DFT results

SrSeO3 (strontium selenite) (No. 62), substitutional antimony impurity at the selenium site (SbSe), doped with 12.5% antimony by SCAN+rVV10 → net spin magnetic moment per cell 1.002 μB, maximum site-projected spin moment 0.215 μB
(11-20) Ni2AuSn4 surface (No. 166), 8.4-Å-thick slab by BEEF-vdW → density of states within about 0.2 eV of the Fermi energy 0.624 states/eV per atom
Y5PtAu4 (P4/mmm) by DFT (LDA) → density of states within about 0.2 eV of the Fermi energy 0.624 states/eV per atom
Nb5Si3 (P63/mcm), Bi substituting for Si, 8.33% Bi by r2SCAN+SOC (remark: doubtful: the average over energy may be far from the value at the Fermi level itself, and can even change the other way) → density of states within about 0.4 eV of the Fermi energy 0.551 states/eV per atom